tin platinum oxide SnPtO4 [C2/m], 2D sheet, 3 ML
functional: r²SCAN+D3(BJ)
calculated lowest direct bandgap: 2.518 eV

barium oxide BaO [P6_3/mmc], (10-10) slab, 7.8 Å thick
functional: HSEsol
calculated lowest direct bandgap: 2.807 eV
observed: bulk BaO (NaCl type, Fm-3m): smallest direct gap = 3.98 eV (single crystal, 2 K, direct gap at X point)